First-principles data

Crystal; Symmetry; Functional; Result
inverse Heusler Mn₂RhGa; F-43m, #216; r2SCAN; "imaginary part of the interband dielectric function at 3 eV 17; imaginary part of the interband dielectric function at 5 eV 6.4"
CaFeBN; P4/nmm, #129; r2SCAN; "imaginary part of the interband dielectric function at 0.5 eV 69; imaginary part of the interband dielectric function at 0.75 eV 16; imaginary part of the interband dielectric function at 1 eV 7.7; imaginary part of the interband dielectric function at 1.25 eV 7.1; imaginary part of the interband dielectric function at 1.5 eV 5.8; imaginary part of the interband dielectric function at 2 eV 7.6"
Mg4Ir; I4/m; r2SCAN; "imaginary part of the interband dielectric function at 3 eV 17; imaginary part of the interband dielectric function at 5 eV 4.9"
Y₃Mg₂Pt₃; P6₃/mcm, #193; r2SCAN; "imaginary part of the interband dielectric function at 3 eV 10; imaginary part of the interband dielectric function at 5 eV 7.3"
Ni₃AuAl₂; P4/mmm, #123; r2SCAN; "imaginary part of the interband dielectric function at 0.5 eV 40; imaginary part of the interband dielectric function at 0.75 eV 33; imaginary part of the interband dielectric function at 1 eV 39; imaginary part of the interband dielectric function at 1.25 eV 25; imaginary part of the interband dielectric function at 1.5 eV 18; imaginary part of the interband dielectric function at 2 eV 13"
La3RhC4; C2/m; r2SCAN; "imaginary part of the interband dielectric function at 0.5 eV 47; imaginary part of the interband dielectric function at 0.75 eV 38; imaginary part of the interband dielectric function at 1 eV 43; imaginary part of the interband dielectric function at 1.25 eV 33; imaginary part of the interband dielectric function at 1.5 eV 19; imaginary part of the interband dielectric function at 2 eV 8.7"
MnB₂; Immm, #71; r2SCAN; "imaginary part of the interband dielectric function at 0.5 eV 28; imaginary part of the interband dielectric function at 0.75 eV 21; imaginary part of the interband dielectric function at 1 eV 22; imaginary part of the interband dielectric function at 1.25 eV 21; imaginary part of the interband dielectric function at 1.5 eV 18; imaginary part of the interband dielectric function at 2 eV 18"
Ta₂Nb₂Mn; I4/mmm, #139; r2SCAN; "imaginary part of the interband dielectric function at 0.5 eV 56; imaginary part of the interband dielectric function at 0.75 eV 46; imaginary part of the interband dielectric function at 1 eV 38; imaginary part of the interband dielectric function at 1.25 eV 31; imaginary part of the interband dielectric function at 1.5 eV 30; imaginary part of the interband dielectric function at 2 eV 28"
Mg₅AuZn₂; I4/mcm, #140; r2SCAN; "imaginary part of the interband dielectric function at 0.5 eV 186; imaginary part of the interband dielectric function at 0.75 eV 113; imaginary part of the interband dielectric function at 1 eV 74; imaginary part of the interband dielectric function at 1.25 eV 65; imaginary part of the interband dielectric function at 1.5 eV 32; imaginary part of the interband dielectric function at 2 eV 12"
Y₆InAs₂Te₃; C2/m, #12; r2SCAN+rVV10; "imaginary part of the interband dielectric function at 0.5 eV 24; imaginary part of the interband dielectric function at 0.75 eV 14; imaginary part of the interband dielectric function at 1 eV 14; imaginary part of the interband dielectric function at 1.25 eV 13; imaginary part of the interband dielectric function at 1.5 eV 10; imaginary part of the interband dielectric function at 2 eV 6.4"
RhSn₂; I4/mcm, #140; r2SCAN; "imaginary part of the interband dielectric function at 0.5 eV 49; imaginary part of the interband dielectric function at 0.75 eV 34; imaginary part of the interband dielectric function at 1 eV 27; imaginary part of the interband dielectric function at 1.25 eV 25; imaginary part of the interband dielectric function at 1.5 eV 26; imaginary part of the interband dielectric function at 2 eV 21"
Mg₂Pd₅Pt₅; C2/m, #12; r2SCAN; "imaginary part of the interband dielectric function at 3 eV 11; imaginary part of the interband dielectric function at 5 eV 4.9"
HfRhAuZn; I-4m2, #119; r2SCAN; "imaginary part of the interband dielectric function at 0.5 eV 53; imaginary part of the interband dielectric function at 0.75 eV 36; imaginary part of the interband dielectric function at 1 eV 31; imaginary part of the interband dielectric function at 1.25 eV 30; imaginary part of the interband dielectric function at 1.5 eV 28; imaginary part of the interband dielectric function at 2 eV 26"
SrCa₂B₁₈; P4/mmm, #123; r2SCAN; "imaginary part of the interband dielectric function at 3 eV 6.7; imaginary part of the interband dielectric function at 5 eV 8.0"
PdCu₆Ga; P-6m2, #187; r2SCAN; "imaginary part of the interband dielectric function at 3 eV 8.3; imaginary part of the interband dielectric function at 5 eV 5.7"
Ti₃W; P2₁/m, #11; r2SCAN; "imaginary part of the interband dielectric function at 3 eV 16; imaginary part of the interband dielectric function at 5 eV 11"
AcThPt₂; R-3m, #166; r2SCAN; "imaginary part of the interband dielectric function at 0.5 eV 3.6; imaginary part of the interband dielectric function at 0.75 eV 9.0; imaginary part of the interband dielectric function at 1 eV 17; imaginary part of the interband dielectric function at 1.25 eV 29; imaginary part of the interband dielectric function at 1.5 eV 36; imaginary part of the interband dielectric function at 2 eV 40"
LaAgZnAl₂; I-4m2, #119; r2SCAN; "imaginary part of the interband dielectric function at 0.5 eV 35; imaginary part of the interband dielectric function at 0.75 eV 25; imaginary part of the interband dielectric function at 1 eV 21; imaginary part of the interband dielectric function at 1.25 eV 16; imaginary part of the interband dielectric function at 1.5 eV 17; imaginary part of the interband dielectric function at 2 eV 19"
ScPt₂Au; I4/mmm, #139; r2SCAN; "imaginary part of the interband dielectric function at 3 eV 18; imaginary part of the interband dielectric function at 5 eV 9.7"
Pt₂Cu₂P; Ccc2, #37; r2SCAN; "imaginary part of the interband dielectric function at 0.5 eV 48; imaginary part of the interband dielectric function at 0.75 eV 34; imaginary part of the interband dielectric function at 1 eV 28; imaginary part of the interband dielectric function at 1.25 eV 21; imaginary part of the interband dielectric function at 1.5 eV 18; imaginary part of the interband dielectric function at 2 eV 17"
Pd5AuIn2; Pbam; r2SCAN; "imaginary part of the interband dielectric function at 0.5 eV 26; imaginary part of the interband dielectric function at 0.75 eV 23; imaginary part of the interband dielectric function at 1 eV 25; imaginary part of the interband dielectric function at 1.25 eV 32; imaginary part of the interband dielectric function at 1.5 eV 41; imaginary part of the interband dielectric function at 2 eV 27"
Ba₃Pd₈Pt; R-3m, #166; r2SCAN; "imaginary part of the interband dielectric function at 0.5 eV 40; imaginary part of the interband dielectric function at 0.75 eV 27; imaginary part of the interband dielectric function at 1 eV 26; imaginary part of the interband dielectric function at 1.25 eV 27; imaginary part of the interband dielectric function at 1.5 eV 27; imaginary part of the interband dielectric function at 2 eV 18"
Pd₃In₂Bi₂; R-3m, #166; r2SCAN+rVV10; "imaginary part of the interband dielectric function at 0.5 eV 62; imaginary part of the interband dielectric function at 0.75 eV 48; imaginary part of the interband dielectric function at 1 eV 40; imaginary part of the interband dielectric function at 1.25 eV 33; imaginary part of the interband dielectric function at 1.5 eV 18; imaginary part of the interband dielectric function at 2 eV 16"
Mg₅ZnIn₂; I4/mmm, #139; r2SCAN; "imaginary part of the interband dielectric function at 3 eV 4.6; imaginary part of the interband dielectric function at 5 eV 0.94"